Computed values

| crystal | system | theory | remark | result |
|---|---|---|---|---|
| initially bare Si(100), with buckled dimers (p(2×2)), then modified (added HCl: 5.1 per nm²) | recoil ejection of Cl from the surface, kick along the outward normal to the Cl atom, which has 1 Cl-Si bond to the surface and is outermost, 1.18 nm² cell at 0 K | r²SCAN molecular dynamics | not checked against measurements | estimated kinetic energy remaining in the outward motion of Cl once free of the surface, given a recoil of 5.14 eV 0.13 eV; estimated kinetic energy remaining in the outward motion of Cl once free of the surface, given a recoil of 6.172 eV 1.41 eV |
| OH-terminated amorphous SiO2 (4.1 OH nm⁻²) | reaction O-H* + Hf(OiPr)4 → O-Hf(OiPr)3* + iPrOH (Hf(OiPr)4 = tetraisopropoxohafnium) at a full inhibitor layer of acetic acid (bound by AcOH + OH* → C2H3O2* + H2O; 3.4 per nm²), less one molecule per cell,, surface cell area 1.45 nm² | HSE06-D3(BJ)//r²SCAN+rVV10 | not checked against measurements; an unconfirmed saddle; one patch of a glass that a learned potential made; the slab has a lower form | transition-state energy relative to the separated reactants -1.01 eV; activation energy Ea referenced to the adsorbed state 0.58 eV; TS energy on the inhibited surface relative to that on the uninhibited surface, each at its best site 0.34 eV |
| amorphous InGaZnO4 | Ga atom (bonded to 4 O; 3.14 Å from the defect) at an O vacancy (charge +2; the missing O was bonded to 1 In, 1 Ga and 2 Zn; nearest metals Zn at 1.9 Å, Ga at 2.1 Å, Zn at 2.5 Å, In at 3.0 Å and Ga at 3.1 Å) | LAK on r²SCAN geometries | such values missed their lab check; a learned potential made the glass | ⁷¹Ga quadrupolar coupling constant C_Q -17.4 MHz |
| monoclinic HfO2 | N dopant on an O site (N_O), oxygen site having 3 hafnium neighbours, mean distance 2.08 Å, excess of spin-up over spin-down worth 0 μB at charge +5 and 1 μB at charge +4 | HISS | it has rearranged away from the named sites; an unsure charge correction; such values missed their lab check | reorganisation energy λ for q = +5, starting at the q = +4 equilibrium geometry 1.53 eV; mean number of phonons emitted (Huang–Rhys factor) on relaxing in charge state +5 from the charge +4 geometry 38; ħΩ (charge +5, +5/+4 configuration coordinate) 36 meV; reorganisation energy λ for q = +4, starting at the q = +5 equilibrium geometry 1.59 eV; mean number of phonons emitted (Huang–Rhys factor) on relaxing in charge state +4 from the charge +5 geometry 38; ħΩ (charge +4, +5/+4 configuration coordinate) 38 meV |